First-principles data

HSE06 on r2SCAN geometries run on amorphous InGaZnO4 of low density (5.53 g/cm³), Ga atom (bonded to 5 O at 1.91 to 2.19 Å), defect-free, quenched sample 2 (remark: such values missed their lab check; a learned potential made the glass) finished: gallium-71 quadrupolar coupling C_Q = 9.9 MHz